DFT results

We ran DFT (PBEsol) on zeta-V4C3 and found that its density of states within about 0.2 eV of the Fermi level is 0.460 states/eV per atom.

When a (11-20)-oriented surface of Pt2SrSi [P6_222] (film thickness 10.3 Å) is calculated with r2SCAN meta-GGA, the mean distance to the nearest neighbour is 2.498 Å, the distance between the film's outermost nuclei is 9.513 Å and the shortest distance between two atoms is 2.257 Å.

When a neutral Hf vacancy (site 1 of 2) in SnHf2Pb3O9 [P3m1] (supercell size: 30 atoms, reference: pure elements) is calculated with r2SCAN meta-GGA, the formation energy is 16.41 eV.

When Ru2CaGeAs [I4mm] is calculated with r²SCAN+rVV10, the density of states within about 0.2 eV of the Fermi level is 0.516 states/eV per atom.

When the (100) surface of CuInTe2 [Pmn21] (4.4 Å film) is calculated with DFT (PBEsol), the ionization energy is 4.92 eV.

When an Al-on-Si substitution (11-fold site) in Ni2Si [P-62m] (1 out of 9) is calculated with DFT (PBEsol), the substitution energy is 0.47 eV.

When a N-on-C substitution (site 7 of 8) in TaSi7C8 [R3m] (x_N = 12.5%) is calculated with r2SCAN meta-GGA, the lattice constant a is 3.082 Å, the lattice constant c is 64.68 Å and the change in volume per atom is 2.428 %.

We ran HISS on a (101)-oriented surface of AlTi5Sb2 [I4/mcm] (film thickness 4.6 Å) (remark: doubtful: it includes the strain energy of another functional's geometry) and found that its surface energy is 1.67 J/m².

We ran DFT (PBEsol) on Be2Si2As3P [C2] and found that its hole mass (harmonic mean over directions) is 0.254 m_e, its shear modulus (Hill average) is 60.65 GPa, its Young's modulus (Hill average) is 147.3 GPa, its highest zone-centre vibration of the computed cell is 575.6 cm⁻¹, its energy of mixing from BeSiP2 and BeSiAs2 in the I-42d structure is 3.519 meV/atom and its Poisson's ratio (Hill average) is 0.214.

When Ti substituting for Ta in TaNbW4 [P-3m1] (1 in 6) is calculated with BEEF-vdW, the substitution energy is 0.07 eV.

When Sb substituting for As in La4Ge2As [I-42d] (1 in 4) is calculated with HSE06 hybrid DFT, the density of states within about 0.4 eV of the Fermi level is 0.631 states/eV per atom.

When a Cd-on-Zn substitution in Ga2ZnSe4 [P-42m] (x_Cd = 16.7%) is calculated with HSE06 hybrid DFT, the lattice constant a is 5.482 Å, the lattice constant c is 5.721 Å, the mean distance from the doped site to its 4 nearest neighbours is 2.625 Å and the change in volume per atom is 1.252 %.

When Sn12Sr3P2Se13 [P1] (small pair separation) is calculated with DFT-LDA (remark: doubtful: it includes the strain energy of another functional's geometry), the interaction energy of the pair (negative for attraction) is -0.080 eV.

We ran SevenNet-0 (machine-learned potential) on the (010) surface of Ca2Cu2Ga [C2/c] (5.6 Å film) and found that its surface energy is 0.63 J/m².

We ran MACE-MPA-0 (machine-learned potential) on SnNiAuIn [C2/m] and found that its formation energy is -0.21 eV per atom.

We ran r2SCAN meta-GGA on AgCu2Pd6V3 [Cmmm] and found that its mean distance from Cu to its 12 nearest neighbours is 2.737 Å.

We ran DFT (PBEsol) on a neutral Ta-on-Mo antisite defect (next to 1 Mo and 7 Ta) in Mo3Ta4 [R-3m] (28-atom supercell, Mo-rich conditions) and found that its formation energy is 0.80 eV.

When a (010)-oriented slab of PdAg2F4 (roughly 9 angstroms thick, using the ordered phase's crystallographic axes, outermost fluorine atoms replaced by bromine) is calculated with HSEsol, the electron affinity is 4.10 eV.

We ran DFT (PBEsol) on CuInSn [P4/nmm] and found that its formation energy is -0.04 eV per atom.

When a Cl-on-S substitution (site 1 of 4) in Hf4S4Se3Te [P3m1] (1 out of 12) is calculated with r²SCAN+D3(BJ), the lattice constant a is 3.705 Å, the lattice constant c is 24.61 Å, the mean distance from the doped site to its 3 nearest neighbours is 2.711 Å and the change in volume per atom is -0.042 %.

We ran DFT (PBEsol) on GaAuAg2F6 [C2/m] and found that its elastic Debye temperature is 225.3 K.

When a (001)-oriented surface of InTi8 [I4/mmm] (film thickness 5.9 Å) is calculated with DFT (PBEsol), the work function is 3.87 eV.

We ran SevenNet-0 (machine-learned potential) on CuClI [P-1] (remark: without LO-TO splitting) and found that its highest zone-center phonon is 265 cm⁻¹.

When a (010)-oriented surface of Zn3MgSeTe3 [Cm] (film thickness 6.4 Å) is calculated with DFT (PBEsol), the ionization energy is 5.53 eV.

When a neutral Ag vacancy (site 3 of 3) in Ag4Ba2SbAs3 [P-4m2] (supercell size: 30 atoms, reference: pure elements) is calculated with DFT (PBEsol), the formation energy is 0.41 eV.

When a Zn-on-Pt substitution in PtRhSi [F-43m] (1 out of 8) is calculated with optB88-vdW, the density of states within about 0.4 eV of the Fermi level is 0.278 states/eV per atom.

When a neutral Sn-on-Zr antisite defect in MoZr2SnS8 [C2/m] (calculated in a cell of 24 atoms) is calculated with r2SCAN meta-GGA, the mean outward shift of the defect site's first shell of neighbours is 0.011 Å and the largest shift of a host atom is 0.230 Å.

When Bi substituting for Sn (3-fold site) in Sn2Ge4SeTe5 [P3m1] (1 in 6) is calculated with r2SCAN meta-GGA (remark: doubtful: it includes the strain energy of another functional's geometry), the substitution energy is 0.86 eV.

We ran r2SCAN meta-GGA on Zn11Eu [I4_1/amd] and found that its density of states within about 0.4 eV of the Fermi level is 0.538 states/eV per atom, its spin polarisation near the Fermi level is 67.06 % and its largest spin moment on one atom is 6.860 μB.

When TiCuGe [I4/mmm] is calculated with DFT-LDA, the density of states within about 0.4 eV of the Fermi level is 0.435 states/eV per atom.

We ran r2SCAN meta-GGA on CrAsTe [P2_13] (remark: doubtful: it includes the strain energy of another functional's geometry) and found that its formation energy is -0.33 eV per atom.

When PtK2As2 [Cmcm] is calculated with HISS, the calculated band gap is 1.34 eV.